{"formula": "LaTi2Zn", "sg": "P4/mmm", "xc": "LDA", "⟨vF⟩ [10⁵ m/s]": 2.550}
{"formula": "trigonal BaSi2", "sg": "P-3m1", "case": "at 2 GPa", "xc": "HSE06", "remark": "doubtful", "⟨vF⟩ [10⁵ m/s]": 6.236}
{"formula": "tetragonal Ga₂AgGe", "sg": "No. 123", "case": "on the lattice of MgGa2Ge", "xc": "MS-B86bl", "remark": "doubtful", "⟨vF⟩ [10⁵ m/s]": 11.32}
{"formula": "RuCuGa2", "sg": "P4/mmm", "case": "on the lattice of RuIrGa2", "xc": "LDA", "remark": "doubtful", "⟨vF⟩ [10⁵ m/s]": 5.306}
{"formula": "tetragonal AgCu₂Pd", "sg": "No. 123", "xc": "LDA", "remark": "doubtful", "⟨vF⟩ [10⁵ m/s]": 7.797}
{"formula": "trigonal LaSr", "sg": "No. 164", "xc": "GGA-PBEsol", "remark": "doubtful", "⟨vF⟩ [10⁵ m/s]": 1.962}
{"formula": "tetragonal Pd₂InAu", "sg": "No. 123", "xc": "r²SCAN", "remark": "doubtful", "⟨vF⟩ [10⁵ m/s]": 8.477}
{"formula": "tetragonal AuNbTiZr", "sg": "No. 99", "xc": "rSCAN", "remark": "doubtful", "⟨vF⟩ [10⁵ m/s]": 3.512}
{"formula": "orthorhombic CoLuC₂", "sg": "No. 38", "case": "+1.5% shear strain between [001] and [010]", "xc": "SCAN+rVV10", "remark": "doubtful", "⟨vF⟩ [10⁵ m/s]": 2.557}
{"formula": "tetragonal PtZnScMg", "sg": "No. 99", "xc": "rSCAN", "remark": "doubtful", "⟨vF⟩ [10⁵ m/s]": 5.556}
{"formula": "orthorhombic InTi", "sg": "No. 51", "xc": "r²SCAN", "⟨vF⟩ [10⁵ m/s]": 2.547, "Hill-averaged shear modulus GH [GPa]": 49.49, "Young's modulus E in the Hill approximation [GPa]": 127.8, "ν (Hill average)": 0.291, "aggregate compressional wave velocity VP [km s⁻¹]": 4.879, "shear sound speed (polycrystalline) [km s⁻¹]": 2.650}
{"formula": "tetragonal Ga₂AgHf", "sg": "No. 123", "case": "on the lattice of NbAgGa2", "xc": "LDA", "remark": "doubtful", "⟨vF⟩ [10⁵ m/s]": 7.154}
{"formula": "tetragonal YAl₂", "sg": "No. 139", "xc": "WC+SOC", "remark": "doubtful", "⟨vF⟩ [10⁵ m/s]": 5.024}
{"formula": "rhombohedral CuLa", "sg": "No. 166", "xc": "rev-vdW-DF2", "remark": "doubtful", "⟨vF⟩ [10⁵ m/s]": 2.917}
{"formula": "trigonal SnInSb", "sg": "No. 156", "case": "-0.75% uniaxial strain along [0001]", "xc": "rev-vdW-DF2", "remark": "doubtful", "⟨vF⟩ [10⁵ m/s]": 8.041}
{"formula": "tetragonal InSn₂Au", "sg": "No. 139", "case": "on the lattice of AuAg2In", "xc": "LDA (VWN)", "remark": "doubtful", "⟨vF⟩ [10⁵ m/s]": 14.01}
{"formula": "tetragonal ZnZrSc₂", "sg": "No. 123", "xc": "BLYP", "remark": "doubtful", "⟨vF⟩ [10⁵ m/s]": 2.252}
{"formula": "cubic ZnIn", "sg": "No. 227", "xc": "r²SCAN", "remark": "doubtful", "⟨vF⟩ [10⁵ m/s]": 13.73}
{"formula": "tetragonal SnPd₂Ag", "sg": "No. 99", "xc": "HSE06", "remark": "doubtful", "⟨vF⟩ [10⁵ m/s]": 7.847}
{"formula": "CrB-type ZrSi", "case": "+3% biaxial strain in the (010) plane", "xc": "HSE06", "remark": "doubtful", "⟨vF⟩ [10⁵ m/s]": 4.609}
{"formula": "cubic InPd₃", "sg": "No. 221", "case": "-0.75% biaxial strain in the (111) plane", "xc": "HSE06", "⟨vF⟩ [10⁵ m/s]": 5.217, "strain energy Es [meV/atom]": 1.442, "average of the two in-plane principal stresses (tension taken as positive) [GPa]": -1.979}
{"formula": "B2 PdMn", "case": "+2% biaxial strain in the (110) plane", "xc": "mBEEF", "remark": "not the ground state; doubtful", "⟨vF⟩ [10⁵ m/s]": 5.532}
{"formula": "rhombohedral GaIrSr₂", "sg": "No. 160", "xc": "WC+SOC", "remark": "doubtful", "⟨vF⟩ [10⁵ m/s]": 3.457}
{"formula": "Hf2PdIr", "sg": "Fm-3m", "xc": "WC", "remark": "doubtful", "⟨vF⟩ [10⁵ m/s]": 4.945}